Computed values

Formula & Symmetry & Method & ω$_{LO}$,max [cm-1] \\
\hline
monoclinic SrCa$_{2}$SnTe$_{4}$ & P2/m & r2SCAN and r2SCAN+rVV10 & 217 \\
CsLaP4O12 & P21 & DFT (r2SCAN) & 1341 \\
rhombohedral LaRh(BO$_{3}$)$_{2}$ & R$\bar{3}$ & DFT (r2SCAN) & 1341 \\
trigonal ordered Ba$_{0.5}$Ca$_{0.5}$AgAs & P$\bar{3}$m1 & r2SCAN and r2SCAN+rVV10 & 216 \\
tetragonal Y$_{2}$Ti$_{2}$O$_{5}$Se$_{2}$ & I4/mmm & DFT (r2SCAN) & 1015 \\
monoclinic SrMoF$_{5}$ & C2/c & r2SCAN+U and HSE06 & 615 \\
rhombohedral KPO$_{2}$NH & R$\bar{3}$ & DFT (r2SCAN) & 3326 \\
monoclinic indium sesquiselenide & Cc & r2SCAN and r2SCAN+rVV10 & 249 \\